Simulation summary

At the DFT-PBEsol level, an isolated Ti adatom on C49-type TiSi2(021) with Si termination (lowest-energy displacement pattern found for the top atoms in the termination's own unit cell) (remark: the same calculation in r2SCAN missed its lab check on pure metals' adatoms; a lower path may exist; uses lower magnetic states in which it wasn't relaxed) shows an activation energy for migration across [100] of 1.21 eV and an Arrhenius activation energy for diffusion (formation + migration) at right angles to [100], stoichiometric material at 300 °C of 2.71 eV. At the RPBE level, diffusion of the interstitial Cl along the (11-22) twin boundary in WC-type TaN (remark: not checked against measurements) shows a migration activation energy Ea,m parallel to [1-100] of 2.68 eV and a migration activation energy Ea,m parallel to [11-2-3] of 0.41 eV. At the DFT-PBEsol level, diffusion of the pair of substitutional Ti and a vacancy on Si sites along the (011) twin boundary in MnP-type NiSi (remark: not checked against measurements) shows a migration activation energy Ea,m parallel to [100] of 1.75 eV, a migration activation energy Ea,m parallel to [01-1] of 1.75 eV, a minimum migration barrier over directions, relative to the bulk value of 0.56 eV and a migration barrier in the easiest direction minus the bulk's, plus the segregation energy of 0.13 eV. At the DFT-r2SCAN level, Ni diffusion by exchange with a vacancy in RuTi in No. 221 (substitutional on the Ti site, paired with V_Ti) (remark: not checked against measurements; an upper bound; activation energies built on it missed their lab check) shows a migration barrier in all three dimensions of 2.67 eV and a peak energy of the highest impurity–vacancy exchange step, measured from the most strongly bound impurity–vacancy pair of 2.16 eV. According to DFT-r2SCAN, diffusion of the pair of substitutional Al and a vacancy on Si sites along the (112)[1-10] symmetric tilt grain boundary in C11b MoSi2 (remark: not checked against measurements) has a migration activation energy Ea,m parallel to [1-10] of 1.74 eV, a migration activation energy Ea,m parallel to [11-1] of 2.51 eV, a minimum migration barrier over directions, relative to the bulk value of 1.14 eV and a migration barrier in the easiest direction minus the bulk's, plus the segregation energy of -0.66 eV. According to RPBE on r2SCAN geometries, W diffusing interstitially in MoP in No. 187 (remark: not checked against measurements; a lower path may be missing) has a migration energy in the (001) plane of 0.62 eV, an upper-bound activation energy for migration in three dimensions of 0.72 eV, a dissolution energy of W at the rate-limiting saddle point (reference: bulk tungsten) of 8.28 eV and a migration barrier for purely interstitial diffusion, without occupying a host lattice site of 0.37 eV. According to DFT-r2SCAN, Nb diffusing interstitially in MoN in No. 62 (lattice constants b < c < a) (remark: not checked against measurements; the perfect host can distort, which makes this less sure) has an energy barrier for migration parallel to [010] of 2.56 eV, a migration barrier in all three dimensions of 2.61 eV, a dissolution energy of Nb at the rate-limiting saddle point (reference: bulk niobium) of 9.48 eV, an E_int − E_min, with E_int for the true interstitial and E_min for the lowest-energy form, on a host site of 1.67 eV and a migration barrier for purely interstitial diffusion, without occupying a host lattice site of 1.87 eV.